At the ωB97M(2) with measured sublimation enthalpies and rev-vdW-DF2's formation energy of the solid level, Ni(CO)₄(g) + 9 AlH(CH₃)₂(g) → NiAl₃(s) + 6 Al(CH₃)₃(g) + 4 CO(g) + 9/2 H₂(g) (remark: the same calculation in ωB97M-V missed its lab check) shows a reaction enthalpy at 298 K of -1.35 eV.
At the r²SCAN with semicore states level, the 36 In atoms in In-Zn-O in the amorphous phase (In:Zn at. ratio 1:1) (no defects, quench #5) (remark: such values missed their lab check, which had only other elements; a learned potential made the glass) shows a mean size of the quadrupole coupling C_Q of ¹¹⁵In (over all) of 193 MHz, a mean size of the quadrupole coupling C_Q of ¹¹⁵In (over the 16 bonded to 5 O) of 216 MHz and a mean size of the quadrupole coupling C_Q of ¹¹⁵In (over the 19 bonded to 6 O) of 171 MHz.
According to ωB97M-V/SMD//B3LYP-D4, the H₃PO₄-aided Si-O hydrolysis step in aqueous etching of Al silicate (cluster model SiF₃-OAl(OH)₂(H₂O)) (plus 3 explicit H2O, etchant conc. 1 M, proceeding associatively) (remark: this method missed its lab check; includes the metal's uptake of water; the metal may hold too few waters; forms with a further bridge, which can be much lower, were left out) has a Gibbs energy of the reactant complex relative to the separated reactants (25 °C) of -35.1 kJ/mol, a Gibbs energy of the first transition state relative to the separated reactants (Si-O forms and H transfer, 25 °C) of -8.9 kJ/mol, a Gibbs energy of the first intermediate relative to the separated reactants (adduct, 25 °C) of -32.4 kJ/mol, a Gibbs energy of the second transition state relative to the separated reactants (Si-O forms and H transfer, 25 °C) of 10.2 kJ/mol, a Gibbs energy of the second intermediate relative to the separated reactants (adduct, 25 °C) of -27.8 kJ/mol and a Gibbs energy of the third intermediate relative to the separated reactants (adduct, 25 °C) of -24.3 kJ/mol.
At the r²SCAN+rVV10 level, the etch step (*Si)2SiBr2 → the surface without it + SiBr2(g) (SiBr2 leaving; once the site has reacted with 1 HBr) on H-Si(100) surface (2×1, 1 H on each dimer atom) (supercell cross-section 1.18 nm²) shows a change in the cell's outward dipole (after the step, with any gaseous product gone, from the surface before the step) of 0.07 e Å.
At the HSE06 level, a Ga–S defect pair (GaSi–SC) in 4H-SiC (minimum-energy configuration at every charge state) (remark: not checked against measurements) shows a change in formation energy at a hydrostatic volume change of -1.5% (charge 0) of 308 meV, a change in formation energy at a hydrostatic volume change of +1.5% (charge 0) of -302 meV, a change in formation energy at -2% biaxial strain in the (001) plane (charge 0) of 803 meV, a change in formation energy at +2% biaxial strain in the (001) plane (charge 0) of -820 meV, a change in formation energy at -1% strain under uniaxial stress along [100] in the most favourable orientation (charge 0) of 145 meV and a change in formation energy at +1% strain under uniaxial stress along [100] in the most favourable orientation (charge 0) of -174 meV.
According to PBE0-D3(BJ)/SMD//B3LYP-D4, the reaction of the F⁻ anion with the silicon nitride model compound SiF₃-NHSiF₃ to break the Si–N bond under aqueous conditions (plus 3 explicit H2O, etchant conc. 1 M, proceeding associatively) (remark: this method missed its lab check; the change with temperature is unreliable; ωB97M-V's Si-N barriers are far below those from measured etch rates) has a log10 of the Eyring rate per bond in s⁻¹ (80 °C, 1 mol/L of etchant) of 4.6.
According to harmonic transition-state theory on r²SCAN+rVV10//rev-vdW-DF2, the reaction Hf(CH3O)(MeCp)2(CH3)* → Hf(CH3O)(MeCp)2* + CH3* on Hf/N-terminated HfN(100) (remark: the same calculation in rev-vdW-DF2 missed its lab check on barriers; DFT didn't follow the whole path) has a log10 of the forward rate constant in s⁻¹ (200 °C) of 3.7, a log10 of the forward rate constant in s⁻¹ (300 °C) of 5.2, a log10 of the forward rate constant in s⁻¹ (400 °C) of 6.2, a log10 of the backward rate constant in s⁻¹ (300 °C, per site at unit coverages) of 2.8 and a log10 of the reaction probability per collision from the gas (300 °C) of 0.0.
At the LAK on r²SCAN geometries level, I-substituted In₂O₃ (Ia-3, 2.08% of O atoms replaced, dopant density 9.5×10²⁰ cm⁻³) (periodically doped with neutral impurities, r2SCAN cell parameters from before doping, excluding SOC) (remark: the same calculation in HSE06 missed its lab check) shows a Fermi level above the valence band edge of 3.149 eV, a rise of the absorption edge of 1.247 eV, an optical effective mass of the electrons of 0.396 m_e and a unscreened plasma energy of 1.82 eV.
At the HSE06 on r²SCAN geometries level, an O atom (bonded to 2 In and 2 Zn; 2.54 Å from the defect) at an O vacancy (charge 0; the missing O was bonded to 3 In and 1 Zn; nearest metals In at 1.9 Å, Zn at 2.3 Å, In at 2.4 Å, In at 2.5 Å and Zn at 2.8 Å) in amorphous In-Ga-Zn oxide (In:Ga:Zn = 2:1:3) (remark: such values missed their lab check; a learned potential made the glass; it may ionize in a larger cell) shows a quadrupole coupling C_Q of ¹⁷O of 2.08 MHz.
At the LAK on r²SCAN geometries level, a Zn atom (bonded to 5 O at 1.95 to 2.30 Å) in Ga-Zn-O in the amorphous phase (Ga:Zn at. ratio 1:1) (no defects, quench #4) (remark: such values missed their lab check; a learned potential made the glass) shows a quadrupole coupling C_Q of ⁶⁷Zn of 32.4 MHz.
At the LAK on r²SCAN geometries level, an O atom (bonded to 2 In and 1 Ga at 1.81 to 2.10 Å) in amorphous In-Ga-Zn oxide (In:Ga:Zn = 3:1:1) (defect-free, quenched sample 8) (remark: such values missed their lab check; a learned potential made the glass) shows a quadrupole coupling C_Q of ¹⁷O of 5.74 MHz.
At the ωB97M-V//ωB97X-D3(BJ) level, the gas-phase insertion pathway from MoO₂Cl₂ + SiHCl to MoO₂(SiHCl₂)Cl (remark: this method missed its lab check on transition metals' reaction enthalpies; a species has a lower, rearranged form) shows a reaction enthalpy at 298 K of -164.3 kJ/mol, a Gibbs energy of reaction at 100 °C and 1 bar of -103.2 kJ/mol, a Gibbs energy of reaction at 200 °C and 1 bar of -85.7 kJ/mol, a Gibbs energy of reaction at 300 °C and 1 bar of -68.2 kJ/mol and a Gibbs energy of reaction at 400 °C and 1 bar of -50.8 kJ/mol.